Formula; Symmetry; System; lab value; Functional; Remark; Surface energy σ [J m-2]
MgTiN2; R-3m; (11-20) surface, 7.5 Å film; -; HISS; doubtful: it includes the strain energy of another functional's geometry; 2.93
monoclinic Bi3Sb2Te2; #12; (100) surface, 7.2 Å slab; -; PET-MAD-S 1.6 (machine-learned potential); -; 0.15
rhombohedral Ti2CuAl4; #160; (11-20) surface, 4.2 Å slab; -; PET-MAD-S 1.6 (machine-learned potential); doubtful: the cells may differ in a second way, such as a distortion that only some of them made, so their differences needn't come from the stated change; 1.45
monoclinic Co5Pt2; #12; (001) surface, 11.4 Å slab; -; HSE06 hybrid DFT; doubtful: it includes the strain energy of another functional's geometry; 1.62
tetragonal Ba2SrIn; #82; (100) surface, 14.1 Å slab; -; rev-vdW-DF2; doubtful: it includes the strain energy of another functional's geometry; 0.42
cubic Sn; #205; (110) surface, 4.2 Å slab; Sn (phase not stated): mean surface energy 0.685 J/m² (at high temperature, zero creep); DFT (PBEsol); doubtful: the cells may differ in a second way, such as a distortion that only some of them made, so their differences needn't come from the stated change; 0.49
trigonal RbLiSnCl6; #149; (11-20) surface, 9.7 Å slab; -; HSE06 hybrid DFT; -; 0.20
tetragonal Ba2HfSe4; #139; (100) surface, 5.1 Å slab; -; HSE06 hybrid DFT; -; 0.28